crystal  symmetry  case  theory  result  experiment
Ac1 Bi1 O2 Te1  #107  -  r²SCAN+rVV10  density 8.96 g/cm³; energy relative to competing phases 40 meV atom⁻¹; cohesion energy 5.06 eV/atom  -
Bi2 Po2 S1  #166  -  r²SCAN+rVV10  density 8.73 g/cm³; energy relative to competing phases -7 meV atom⁻¹; cohesion energy 2.88 eV/atom  -
LaOBr  P4/nmm  -  r²SCAN+rVV10  density 6.13 g/cm³; energy relative to competing phases -184 meV atom⁻¹; cohesion energy 6.19 eV/atom  density = 6.11 g/cm³ (PbFCl type, X-ray density from lattice constants, X-ray diffraction)
Cl6 Cs2 Zr1  #225  -  r2SCAN meta-GGA  density 3.26 g/cm³; energy relative to competing phases -162 meV atom⁻¹; cohesion energy 3.98 eV/atom  density = 3.33 g/cm³ (cubic)
RbIBr2  R-3m  -  rev-vdW-DF2  density 4.23 g/cm³; energy relative to competing phases -8 meV atom⁻¹  RbIBr2 (phase not stated): density = 3.84 g/cm³
Mo2 O7 Rb2  #14  -  r²SCAN+rVV10  density 4.74 g/cm³; energy relative to competing phases -7 meV atom⁻¹; cohesion energy 5.32 eV/atom  -
Li1 N2 W1  #194  -  vdW-DF3-opt2  density 9.49 g/cm³; energy relative to competing phases 101 meV atom⁻¹; electronic DOS g(EF) 0.68 per eV per atom  -
ordered KScSe1.5S0.5  #160  -  r²SCAN+rVV10  density 3.64 g/cm³; energy relative to competing phases 5 meV atom⁻¹; cohesion energy 4.61 eV/atom  -
Al1 Ir1 Ti1  #189  -  r2SCAN meta-GGA  density 9.80 g/cm³; energy relative to competing phases 17 meV atom⁻¹; cohesion energy 6.08 eV/atom; electronic DOS g(EF) 0.18 per eV per atom  -
Au4 Cd9  #217  no spin  r2SCAN meta-GGA  density 11.56 g/cm³; cohesion energy 1.91 eV/atom; electronic DOS g(EF) 0.202 per eV per atom  -
Rb2Cu2GeS4  C222  -  rev-vdW-DF2  density 3.75 g/cm³  -
Cd1 Li2 Sb1  #225  -  r2SCAN meta-GGA  density 5.32 g/cm³; energy relative to competing phases 110 meV atom⁻¹; cohesion energy 2.13 eV/atom; electronic DOS g(EF) 0.24 per eV per atom  -
B1 H4 Li1  #216  -  rev-vdW-DF2  density 0.73 g/cm³; energy relative to competing phases 63 meV atom⁻¹  B1 H4 Li1 (Pnma): density = 0.68 g/cm³
Bi2 Sn2 Te5  #164  -  r²SCAN+rVV10  density 7.11 g/cm³; energy relative to competing phases 3 meV atom⁻¹; cohesion energy 3.00 eV/atom  -
PdBe3  Pm-3n  -  r2SCAN meta-GGA  density 5.51 g/cm³; energy relative to competing phases 195 meV atom⁻¹; electronic DOS g(EF) 0.30 per eV per atom  -
C1 Sb1 Sc2  #194  -  r2SCAN meta-GGA  density 5.16 g/cm³; cohesion energy 5.43 eV/atom; electronic DOS g(EF) 0.266 per eV per atom  -
Nb2 Pd3 Se8  #55  -  r2SCAN meta-GGA  density 6.19 g/cm³; energy relative to competing phases -44 meV atom⁻¹; cohesion energy 4.22 eV/atom  -
B2 K3 O12 Ta3  #189  -  r²SCAN+rVV10  density 5.58 g/cm³; energy relative to competing phases -2 meV atom⁻¹; cohesion energy 6.63 eV/atom  density = 5.61 g/cm³ (single crystal, measured density)
Li1 Lu1 Pd1 Sn1  #216  -  r²SCAN+rVV10  density 9.43 g/cm³; energy relative to competing phases -56 meV atom⁻¹; cohesion energy 4.37 eV/atom  -
SrCdSiS4  Ama2  -  r2SCAN meta-GGA  density 3.50 g/cm³; cohesion energy 4.09 eV/atom  SrCdSiS4 (orthorhombic): density = 3.559 g/cm³ (single crystal, calculated from X-ray cell)
Ga1 N2 Na1 Zn1  #156  -  r2SCAN meta-GGA  density 5.03 g/cm³; energy relative to competing phases 24 meV atom⁻¹; cohesion energy 3.30 eV/atom  -
Al1 Cl6 I1  #4  -  r²SCAN+D4  density 2.56 g/cm³; energy relative to competing phases 10 meV atom⁻¹  Al1 Cl6 I1 (monoclinic): density = 2.64 g/cm³ (single crystal, X-ray density, single-crystal X-ray diffraction)
cubic ZrOS  -  -  rev-vdW-DF2  density 4.96 g/cm³; energy relative to competing phases 9 meV atom⁻¹  density = 4.87 g/cm³ (cubic)
Fe1 Ni7 O8  #225  -  r²SCAN+U  density 6.65 g/cm³; energy relative to competing phases 24 meV atom⁻¹  -
Nb3Re  P4/mmm  -  r2SCAN meta-GGA  density 11.33 g/cm³; cohesion energy 6.92 eV/atom; electronic DOS g(EF) 0.578 per eV per atom  -
Cl1 O28 Re7 Sr4  #1  -  r2SCAN meta-GGA  density 4.53 g/cm³; energy relative to competing phases 24 meV atom⁻¹; cohesion energy 5.71 eV/atom  -
CsAlMo2O8  P-3m1  -  r2SCAN meta-GGA  density 3.66 g/cm³; energy relative to competing phases -21 meV atom⁻¹; cohesion energy 5.64 eV/atom  -
Al2 Pd1 Pt1  #225  -  r2SCAN meta-GGA  density 10.33 g/cm³; energy relative to competing phases 59 meV atom⁻¹; cohesion energy 5.22 eV/atom; electronic DOS g(EF) 0.30 per eV per atom  -
Ba2 O6 Pd1 Zr1  #225  -  r2SCAN meta-GGA  density 6.87 g/cm³; energy relative to competing phases 9 meV atom⁻¹; cohesion energy 5.71 eV/atom  -
Ge1 La1 O6 Ta1  #149  -  r2SCAN meta-GGA  density 6.80 g/cm³; energy relative to competing phases 37 meV atom⁻¹; cohesion energy 6.56 eV/atom  -
Al1 Hf4 N3  #194  -  r2SCAN meta-GGA  density 11.94 g/cm³; energy relative to competing phases 21 meV atom⁻¹; cohesion energy 6.97 eV/atom; electronic DOS g(EF) 0.23 per eV per atom  -
ThGaBi  Cmcm  -  r²SCAN+rVV10  density 10.45 g/cm³; cohesion energy 4.39 eV/atom; electronic DOS g(EF) 0.489 per eV per atom  -